aqueous oxidation of the Si-Si bond of SiH2-SiH2 in the ring SiH2(SiH2)3 (a cluster model of amorphous silicon) by HO2⁻, extra explicit H2O: 3, etchant: 1 mol/L, reaction type: multistep oxidation by ωB97M-V/SMD//B3LYP-D4 (remark: this method missed its lab check) -> effective activation Gibbs energy at 25 °C (maximum rise above the lowest preceding minimum, reactants and off-path minima included) 40.1 kJ/mol, lg(k/s⁻¹) per bond from Eyring theory at 25 °C and c(etchant) = 1 mol/L 5.8, base-10 logarithm of the second-order rate constant per bond in L/(mol·s) from the Eyring equation at 25 °C and infinite dilution 8.2
aqueous cleavage of the Si-Si bond of Si(SiH3)(CH3)(OH)-SiH3 (a cluster model of silicon with carbon) by HF, 3 additional explicit H₂O, etchant at 1 mol L⁻¹, associative reaction path by r2SCAN-D4/SMD//B3LYP-D4 (remark: this method missed its lab check) -> Gibbs free energy barrier at 25 °C (largest rise from the reactants or any preceding minimum) 87.3 kJ/mol, lg(k/s⁻¹) per bond from Eyring theory at 25 °C and c(etchant) = 1 mol/L -2.5
acetic acid-induced Si–O scission in Si(OSiH3)2(OH)-OSiH3 (a cluster mimicking SiO2) in aqueous medium, 3 additional explicit H₂O, etchant at 1 mol L⁻¹, associative reaction path by LC-ωPBE-D3(BJ)/SMD//B3LYP-D4 (remark: this method missed its lab check) -> Gibbs free energy barrier at 25 °C (largest rise from the reactants or any preceding minimum) 80.4 kJ/mol, lg(k/s⁻¹) per bond from Eyring theory at 25 °C and c(etchant) = 1 mol/L -1.3
breaking of the Si-Ge bond in a cluster model of SiGe, SiH2(OH)-Ge(SiH3)3, on reaction with HF2⁻ in the aqueous phase, 3 additional explicit H₂O, etchant at 1 mol L⁻¹, associative reaction path by r2SCAN-D4/SMD//B3LYP-D4 (remark: this method missed its lab check; rough, as its top isn't a saddle; ωB97M-V's barriers for Ge and SiGe are far above those from measured etch rates) -> Gibbs free energy barrier at 25 °C (largest rise from the reactants or any preceding minimum) 64.9 kJ/mol, lg(k/s⁻¹) per bond from Eyring theory at 25 °C and c(etchant) = 1 mol/L 1.4
aqueous-phase hydrolysis of the Si-O linkage by water in the SiF3-OSi(OH)F2 cluster representing SiO2, 3 additional explicit water molecules, pure water, associative pathway, not the lowest one found by PBE0-D3(BJ)/SMD//B3LYP-D4 (remark: this method missed its lab check; rough, as a constrained structure stands in for a saddle) -> Gibbs free energy barrier at 25 °C (largest rise from the reactants or any preceding minimum) 31.9 kJ/mol
SiF3-OSiH3 + HF2⁻ + NH4⁺ reaction (aqueous, Si-O cleavage, SiO2 cluster model), 3 more waters included explicitly, 1 mol dm⁻³ etchant with its components already associated, proceeds associatively by LC-ωPBE-D3(BJ)/SMD//B3LYP-D4 (remark: this method missed its lab check) -> Gibbs free energy barrier at 25 °C (largest rise from the reactants or any preceding minimum) 28.6 kJ/mol, log10 of the pseudo-first-order Eyring rate constant per bond in s⁻¹ at 25 °C and 1 mol/L preassociated etchant 7.8
aqueous cleavage of the Si-C bond of Si(OH)3-CH2SiH3 (a cluster model of SiC or SiCO) by two HF, 3 more waters included explicitly, 1 mol dm⁻³ etchant with its components already associated, proceeds associatively by ωB97M-V/SMD//B3LYP-D4 (remark: this method missed its lab check) -> Gibbs free energy barrier at 25 °C (largest rise from the reactants or any preceding minimum) 164.6 kJ/mol, log10 of the pseudo-first-order Eyring rate constant per bond in s⁻¹ at 25 °C and 1 mol/L preassociated etchant -16.0
the aqueous cleavage of the Ge-Si bond of GeHF2-SiH3 (a cluster model of SiGe) by HF2⁻, 3 further explicit waters, etchant at 1 mol/L, an alternative to the lowest path found, associative path by r2SCAN-D4/SMD//B3LYP-D4 (remark: this method missed its lab check; rough, as a constrained structure stands in for a saddle; ωB97M-V's barriers for Ge and SiGe are far above those from measured etch rates) -> Gibbs free energy barrier at 25 °C (largest rise from the reactants or any preceding minimum) 128.1 kJ/mol
hydrolytic cleavage of the silicon–nitrogen bond of the SiCN model compound Si(CH2SiH3)(OH)2-NHSiH3 by H3O⁺ in aqueous acid, 1 M etchant, 3 more waters treated explicitly, associative channel, distinct from the lowest-lying path found by ωB97M-V/C-PCM//B3LYP-D4 (remark: this method missed its lab check; ωB97M-V's Si-N barriers are far below those from measured etch rates) -> Gibbs free energy barrier at 25 °C (largest rise from the reactants or any preceding minimum) 45.3 kJ/mol
breaking of the Si-O bond in a cluster model of SiO2, Si(OH)3-OSiH3, on reaction with OH⁻ in the aqueous phase, 1 further explicit water, etchant at 1 mol/L, associative path by DLPNO-CCSD(T)/CBS//B3LYP-D4 plus ωB97M-V/SMD solvation (remark: this method missed its lab check; with so few waters the separated reactants lie too high, so the etchant seems too reactive) -> Gibbs free energy barrier at 25 °C (largest rise from the reactants or any preceding minimum) 51.8 kJ/mol, lg(k/s⁻¹) per bond from Eyring theory at 25 °C and c(etchant) = 1 mol/L 3.7
hydrolysis of the Si-H bond of Si(GeH3)2(OH)-H (SiGe cluster model) in water, pure water, 3 explicit water molecules added, via the associative pathway by PBE0-D3(BJ)/SMD//B3LYP-D4 (remark: this method missed its lab check) -> Gibbs free energy barrier at 25 °C (largest rise from the reactants or any preceding minimum) 92.1 kJ/mol, log10 of the pseudo-first-order Eyring rate constant per bond in s⁻¹ at 25 °C in pure water -3.3
hydrolytic cleavage of the silicon–oxygen bond of the SiO2 model compound Si(OSiH3)(OH)2-OSiH3 by H3O⁺ in aqueous acid, 1 M etchant, 3 more waters treated explicitly, associative channel, distinct from the lowest-lying path found by DLPNO-CCSD(T)/CBS//B3LYP-D4 plus ωB97M-V/SMD solvation (remark: this method missed its lab check; probably too high, as the hydronium must stay beside the bond) -> Gibbs free energy barrier at 25 °C (largest rise from the reactants or any preceding minimum) 95.6 kJ/mol
aqueous cleavage of the Si-O bond of Si(OH)2-O in the ring Si(OH)2O(Si(OH)2O)3 (a cluster model of SiO2) by H3PO4, 1 M etchant, 3 more waters treated explicitly, associative channel, distinct from the lowest-lying path found by ωB97M-V/SMD//B3LYP-D4 (remark: this method missed its lab check) -> Gibbs free energy barrier at 25 °C (largest rise from the reactants or any preceding minimum) 65.9 kJ/mol
the aqueous cleavage of the Hf-N bond of Hf(NH2)3-NHHf(NH2)3 (a cluster model of a nitrogen-rich nitride of Hf) by H3PO4, 3 further explicit waters, etchant at 1 mol/L, an alternative to the lowest path found, a path on which the metal first binds the new group by LC-ωPBE-D3(BJ)/SMD//B3LYP-D4 (remark: this method missed its lab check; the metal has fewer neighbors than in many solids, so may react far more easily than its film; the metal may hold too few waters; ωB97M-V's barriers on metals are below measured ones; forms with a further bridge, which can be much lower, were left out) -> Gibbs free energy barrier at 25 °C (largest rise from the reactants or any preceding minimum) 92.2 kJ/mol
oxidative attack of HO2⁻ on the Si–Si bond of the Si(OH)3–SiH2OH cluster model of Si in water, extra explicit H2O: 3, etchant: 1 mol/L, reaction type: multistep oxidation by ωB97M-V/C-PCM//B3LYP-D4 (remark: this method missed its lab check; rough, as its top isn't a saddle) -> Gibbs free energy barrier at 25 °C (largest rise from the reactants or any preceding minimum) 30.4 kJ/mol, lg(k/s⁻¹) per bond from Eyring theory at 25 °C and c(etchant) = 1 mol/L 7.5
the aqueous cleavage of the Si-O bond of Si(OH)F2-OSiH3 (a cluster model of SiO2) by NH2O⁻, 3 further explicit waters, etchant at 1 mol/L, an alternative to the lowest path found, associative path by ωB97M-V/SMD//B3LYP-D4 (remark: this method missed its lab check) -> Gibbs free energy barrier at 25 °C (largest rise from the reactants or any preceding minimum) 97.0 kJ/mol